Compound, Symmetry, Method, Cell volume per atom [Å^3/atom]
TaGe, #194, GGA-PBE, 22.3